Simulation summary

We ran RPBE on Ag migration along the Σ5 (210)[001] symmetric tilt grain boundary in fcc Ir (remark: the same calculation in r2SCAN missed its lab check) and found that its segregation energy relative to the most stable site in bulk Ir (negative = favourable) is -1.02 eV. We ran DFT (r2SCAN) on Mo diffusion along the Ir(111)/Ti-terminated TiN(111) coincidence interface (matched at 16:13 surface cells, rotated by 13.9°, TiN strained by 0.8% and 0.8%) (remark: this method missed its lab check; an idealized interface; metastable, as the host can rebuild around the defect) and found that its segregation energy relative to the most stable site in bulk Ir (negative = favourable) is 0.22 eV.